When an N atom (bonded to C and Mo, and to Mo of the surface; one of 2 alike) of intact adsorbed Mo(NtBu)2(NMe2)2 on clean Mo(110) surface (adsorbed at an areal density of 0.65/nm²) is calculated with RPBE ΔSCF on r2SCAN+rVV10 geometries (remark: not checked against measurements; at best metastable, as a reacted form is lower), the core-level N 1s binding-energy shift (relative to N bonded to C and Mo in gaseous Mo(NtBu)2(NMe2)2, after adding the adsorbate-free surface's work function) is -0.71 eV.
We ran DFT-r2SCAN on a Ga atom (bonded to 5 O; 3.96 Å from the defect) at an O vacancy with one H 2.2 Å away (charge -1; as H on metal; the missing O was bonded to 2 Ga and 1 Zn; the metals nearest to the vacant site are Ga at 1.6 Å, Ga at 1.7 Å, Zn at 2.4 Å, Ga at 3.0 Å and Ga at 3.1 Å) in amorphous Ga-Zn oxide (Ga:Zn = 5:1) (remark: not checked against measurements; a learned potential made the glass; metals trap two of the electrons; without the cell's charged background, about 0.2 eV higher per unit of positive charge; with the core hole its sign may differ) and found that its initial-state Ga 1s binding energy relative to the average for gallium in the defect-free film is -0.22 eV and its change in the atom's initial-state Ga 1s binding energy on introducing the defect is -0.06 eV.
When the gas-phase formation of TaF3I2 and HF from TaF4I and HI by protonolysis is calculated with r2SCAN-D4//ωB97X-D3(BJ) (remark: the same calculation in ωB97M-V missed its lab check on transition metals' reaction enthalpies), the enthalpy change from reactants to products at 298 K is 51.1 kJ mol⁻¹.
When the reaction O-H* + SiF4 → O-SiF3* + HF (first ligand exchange) on (101) surface of α-cristobalite SiO2 with 4.9 Q³ silanols per nm² (A_cell = 1.63 nm²) is calculated with r2SCAN+rVV10, the ZPE(TS) − ZPE(adsorbed reactants) is -0.05 eV, the ZPE correction to the TS energy (relative to separated reactants) is -0.03 eV, the ZPE contribution to the adsorption energy of the intact reactant is 0.03 eV and the change in zero-point energy from isolated reactants to isolated products is -0.08 eV.
We ran HSE06 on r2SCAN geometries on B-doped In2O3 (Ia-3, 6.25% of In sites substituted, 1.9×10²¹ cm⁻³) (neutral dopant in a periodic supercell, site coordinated by 6 O, undoped r2SCAN lattice parameters, site symmetry 1, without SOC) (remark: not checked against measurements; another form is close in energy, and other methods may prefer it) and found that its relative conduction band velocity at E_F assuming one electron per dopant (doped over undoped, with the dopant-array band-folding correction) is 0.97, its retained spectral weight (unfolded conduction band, at the level for 1 electron/dopant) is 87 %, its proportion of conduction-band wavefunction weight on B sites at E_F assuming one electron per dopant is 0.6 % and its host CB weight on the substitution site before doping (at E_F for one electron per dopant) is 3.2 %.
We ran collision-limit rate theory on ωB97M-V//ωB97X-D3(BJ) on the gas-phase formation of Sc(NH2)2Br and HBr from Sc(NH2)Br2 and NH3 by protonolysis (remark: this method missed its lab check on rates; no saddle was found, and the real rate may be far lower; the pair may be trapped as a complex) and found that its upper bound on log₁₀(k_∞/k_coll) at 100 °C is -14.9, its upper bound on log₁₀(k_∞/k_coll) at 200 °C is -11.7, its upper bound on log₁₀(k_∞/k_coll) at 300 °C is -9.6 and its upper bound on log₁₀(k_∞/k_coll) at 400 °C is -8.1.
When an ordered monolayer of the silanetriol C18H40O3Si (O-H* + R-Si(OH)3 → O-Si(OH)2R* + H2O, R = octadecyl) on hydroxylated monoclinic HfO2(-111) with 2.3 terminal and 2.3 bridging OH per nm² (surface density 2.29 molecules per nm², 1 in each cell) is calculated with rev-vdW-DF2 (remark: this kind of calculation missed its lab check; such changes were mostly too negative; the silanes aren't cross-linked; protons moved, so the layer isn't quite the equation's product; includes a rearrangement of the surface), the coating-induced vacuum level shift without band bending is -1.31 eV.
We ran DFT-r2SCAN on an In atom (bonded to 6 O; to 5 O without the defect; 2.49 Å from the defect) at interstitial H (charge +1; as a hydroxyl; nearest metals In at 2.5 Å, In at 2.5 Å, In at 2.6 Å, In at 2.7 Å and In at 3.5 Å) in amorphous ternary oxide containing indium and zinc in a mole ratio of 1 to 2 (remark: such values missed their lab check, which had only other elements; a learned potential made the glass; includes a lasting rearrangement of the glass) and found that its ¹¹⁵In NQCC (C_Q) is -184 MHz and its quadrupole asymmetry parameter η is 0.88.
We ran DD-r2SCAN on a defect pair of a substitutional Au atom and a substitutional Ga atom in silicon (most stable geometry for each charge state) and found that its relaxation volume at charge +1, Fermi level at the top of the valence band is 6.3 Å^3, its relaxation volume in charge state +1 with the Fermi level at the conduction band minimum is 3.5 Å^3, its (dE_f/dε_∥)_min over orientations, (001) biaxial strain, tension positive, q = +1, E_F = E_VBM is -58 meV/%, its largest (most positive) strain derivative of the formation energy among defect orientations, (001) biaxial tension, charge state +1, Fermi level at the valence band maximum is -30 meV/%, its dE_f/dε for uniaxial stress ∥ [110] (ε > 0 in tension, q = +1, E_F = E_VBM, min. over orientations) is -55 meV/% and its maximum strain derivative of the defect formation energy over orientations, uniaxial tension along [110], charge state +1, Fermi level at the VBM is 0 meV/%.
We ran ωB97M-V/C-PCM//B3LYP-D4 on H3PO4-mediated water attack that cleaves the Si–O bond of Si(CH3)(OH)2-OH (a molecular model of a low-κ organosilicate) in aqueous solution (associative attack at 1 molar etchant, with 3 more water molecules included explicitly) (remark: this method missed its lab check; the change with temperature is unreliable) and found that its log10 of the Eyring rate constant per bond (s⁻¹) at 80 °C and 1 M etchant is -2.2 and its log10 of the Eyring rate constant per bond (s⁻¹) at 160 °C and 1 M etchant is -1.4.
We ran PBE0-D3(BJ) on r2SCAN+rVV10 geometries on the reaction Si-Si + NH3 → Si-NH2 + H-Si of one molecule with one Si-Si bond in a-SiOₓ (x = 1.75, Si40O70 model) (attack on Si bonded to 3 O and 1 Si at one representative 2.35 Å bond, displacing Si bonded to 3 O and 1 Si at 102°, 103° and 132° to the breaking bond) (remark: the glass is a bond-switching model) and found that its calculated HOMO–LUMO gap at Γ of the initial molecule-free cell is 6.37 eV, its calculated Γ-point band gap of the supercell in the pre-reaction complex is 6.35 eV, its calculated E_g(Γ) at the transition state is 6.00 eV and its calculated HOMO–LUMO gap of the product cell at Γ is 6.43 eV.
When the reaction HMe-amd* → Me-amd* + H* on Co/Si-terminated CoSi2(110) (HMe-amd: N,N'-dimethylacetamidine, Me-amd: N,N'-dimethylacetamidinate) is calculated with RPBE//rev-vdW-DF2, the forward activation barrier from the adsorbed reactant is 0.63 eV and the apparent activation barrier, referenced to the gas-phase reactant is 0.14 eV.
We ran r2SCAN on HSE06 geometries on a defect pair of Ti at the In position and Zn at the In position in cubic indium(III) oxide (charge +1, spin 1/2, on the In site with 6 O at a mean 2.19 Å and the In site with 6 O at a mean 2.19 Å, about C1 symmetry, nucleus: Ti with 6 O at 1.88 to 2.16 Å, part of the defect, 5.7 Å from the atom with the most spin) (remark: not checked against measurements; a lower, rearranged state exists) and found that its quadrupole coupling constant eQV_zz/h for titanium-47 is -23.4 MHz.
We ran DFT-PBEsol on amorphous Ru35Nb65 (melt-quenched) (remark: not fully relaxed; a learned potential made the glass) and found that its density is 9.53 g cm⁻³.
When a Zn atom (bonded to 4 O; to 5 O without the defect; 3.85 Å from the defect) at an O vacancy (charge 0; the missing O was bonded to 1 Ga and 3 Zn; nearest metals Zn at 1.4 Å, Ga at 1.6 Å, Zn at 2.4 Å, Zn at 2.6 Å and Zn at 3.3 Å) in a-In–Ga–Zn–O with cation ratio In:Ga:Zn = 1:3:6 is calculated with HSE06 on r2SCAN geometries (remark: such values missed their lab check; a learned potential made the glass; includes a lasting rearrangement of the glass), the ⁶⁷Zn quadrupole coupling constant (C_Q) is 11.6 MHz.
We ran RPBE//rev-vdW-DF2 on Al(acac)Cl2 adsorbed on Al/Cu-terminated θ-CuAl2(101) (acac: acetylacetonate) (remark: the same calculation in rev-vdW-DF2 missed its lab check; some starts fell apart, so it may be short-lived) and found that its adsorption energy E_ads (negative = bound) is 0.69 eV and its energy of formation from Al(s), CH4(g), H2O(g), HCl(g) and H2(g) is 2.93 eV.